DFT results

Sn5PbSe6 (No. 12) by DFT (r2SCAN) => Se-site bond length averaged over the 6 nearest neighbours 3.021 Å
Li2BiSbSe4 (P2/m) by DFT (r2SCAN) => Se-site bond length averaged over the 6 nearest neighbours 2.876 Å
PbSn2Ca3Se6 (No. 12) by DFT (r2SCAN) => Se-site bond length averaged over the 6 nearest neighbours 3.008 Å
MgZnPbSnSe4 (P2/m) by DFT (r2SCAN) => Se-site bond length averaged over the 6 nearest neighbours 2.890 Å
Au3AgLi4Se4 (No. 12) by DFT (PBEsol) => Se-site bond length averaged over the 6 nearest neighbours 2.538 Å